First-principles data

[r2SCAN] PbZnSeTe, In_Pb defect in a sheet, site fraction 1/9: net spin moment of the cell = 1 μB, largest spin moment on one atom = 0.127 μB
[rVV10] NbOI3 in C2, #5, Mo_Nb defect, site fraction 1/6: net spin moment of the cell = 1 μB